{"formula": "Cu5AuGe5BO18", "sg": "P1", "xc": "r²SCAN+U", "formation energy [eV/atom]": -1.4}
{"formula": "Mn4BBi2", "sg": "I4/m", "xc": "r²SCAN", "formation energy [eV/atom]": 0.0}
{"formula": "Co8PoO4(SO4)7", "sg": "#35", "xc": "r²SCAN+U", "formation energy [eV/atom]": -1.4}
{"formula": "CaCu2O4", "sg": "#68", "xc": "GGA-PBEsol", "formation energy [eV/atom]": -1.3}
{"formula": "Sc7O8", "sg": "Fm-3m", "xc": "r²SCAN", "formation energy [eV/atom]": -3.3}
{"formula": "SnAs2O7", "sg": "#5", "xc": "r²SCAN", "formation energy [eV/atom]": -1.4}
{"formula": "La5Au2Bi3Sb2", "sg": "#164", "xc": "r²SCAN+D4", "formation energy [eV/atom]": -1.2}
{"formula": "RbBaTaO4", "sg": "P4/nmm", "xc": "r²SCAN", "formation energy [eV/atom]": -3.0}
{"formula": "NaCa14Ru(O2)16", "sg": "#139", "xc": "r²SCAN", "formation energy [eV/atom]": -1.8}
{"formula": "PdSnTe", "sg": "#61", "xc": "r²SCAN", "formation energy [eV/atom]": -0.4}
{"formula": "Ag7MnO12", "sg": "#216", "xc": "r²SCAN", "formation energy [eV/atom]": -0.3}
{"formula": "Sc7Ta8N16", "sg": "#166", "xc": "r²SCAN", "formation energy [eV/atom]": -1.7}
{"formula": "BaCu4O4", "sg": "#125", "xc": "r²SCAN", "formation energy [eV/atom]": -1.1}
{"formula": "Tl7MoP8O16F16", "sg": "C2/m", "xc": "r²SCAN+rVV10", "formation energy [eV/atom]": -2.2}
{"formula": "Cu12Sb3AsS16", "sg": "#38", "xc": "r²SCAN+rVV10", "formation energy [eV/atom]": -0.3}
{"formula": "Zr2AsSe", "sg": "P63/mmc", "xc": "r²SCAN", "formation energy [eV/atom]": -1.4}